- Al4PAsSb2 (R3m), (11-20) surface, 10.5 Å film: GGA-PBE theoretical band-gap energy 0.57 eV
- perovskite BaZrS3 (Pnma), (100) surface, 14.2 Å film: GGA-PBEsol E_vac − E_VBM 5.94 eV